DFT results

We ran r2SCAN+rVV10 on an isolated F adatom on Ag(100) and found that its shortest distance to an Ag atom at the most stable adsorption site is 2.41 angstrom, its elevation above the unadsorbed surface's outermost atom at the energetically lowest site is 1.22 angstrom, its Bader partial charge at the energetically preferred site is -0.74 e and its adatom local spin magnetic moment, magnitude, by Hirshfeld analysis at the energetically most favourable site is 0.00 μB.